{"compound": "Al4BaO12Sb2", "space_group": "I4/m", "method": "r2SCAN", "εs": 11.1}
{"compound": "Ba3Ge6N2O12", "space_group": "P-3", "system": "calculated at 300 K", "method": "r2SCAN", "κL along a in a single 100 nm grain [W m-1 K-1]": 1.7, "κL along b in a single 100 nm grain [W m-1 K-1]": 1.7, "κL along c in a single 100 nm grain [W m-1 K-1]": 0.93}